Computed values

CH₃N(CH₃)CHCH₂ adsorbed on the Al-terminated Ni₂Al₃(10-11) surface by RPBE//rev-vdW-DF2 (remark: the same calculation in rev-vdW-DF2 missed its lab check on binding energies) -> G_ads (harmonic), 10 Pa, 200 °C 0.35 eV, G_ads (harmonic), 10 Pa, 300 °C 0.66 eV, G_ads (harmonic), 10 Pa, 400 °C 0.96 eV
Al(CH₃)₂I adsorbed on Al/Cu-terminated η2-CuAl (001) (b < c < a axis convention) by RPBE//rev-vdW-DF2 (remark: the same calculation in rev-vdW-DF2 missed its lab check on binding energies) -> G_ads (harmonic), 10 Pa, 200 °C 0.65 eV, G_ads (harmonic), 10 Pa, 300 °C 0.94 eV, G_ads (harmonic), 10 Pa, 400 °C 1.22 eV